| formula | space group | measured | theory | remark | theoretical bandgap [eV] |
|---|---|---|---|---|---|
| GeRe2O6 | P-31m | - | HSE06 | - | 1.08 |
| Tl5SrTiTaSe8 | P2 | - | HSE06 | - | 2.44 |
| intermetallic MoReTc2 | P4_2/mmc | - | r²SCAN | - | 0.00 |
| calcium zinc oxide (CaZn3O4) | Pmn2_1 | - | HSE06 | - | 3.22 |
| CaScHf4Pt4Cu2Sn5Sb | P3m1 | - | HSE06 | - | 0.28 |
| AgAl3Sb2Te2 | P-4m2 | - | HSE06 | - | 1.61 |
| Rb16Th8Se25 | P1 | - | HSE06 | - | 3.27 |
| CuSi2BP4 | I-42m | - | DD-r²SCANH with spin-orbit coupling | - | 1.45 |
| Cs3VO4 | Pnma | - | HSE06 | - | 5.24 |
| lithium holmium sulfide (LiHoS2) | Fd-3m | - | HSE06 | 4f levels left out | 2.81 |
| Li2Ge2S5 | Pmm2 | - | r²SCAN+rVV10 | - | 1.47 |
| KNbMo2Si6N12 | R32 | - | HSE06 | - | 2.32 |
| hafnium titanium tin oxide (Hf4TiSn3O16) | P1 | - | r²SCAN | - | 3.60 |
| zirconium sulfide (ZrS2) | P-3m1 | band gap = 1.7 eV | HSE06 | - | 1.50 |
| titanium tin chloride (TiSnCl6) | R3 | - | HSE06 | - | 1.94 |
| MgHg3Te4 | P-43m | - | HSE06 | - | 0.77 |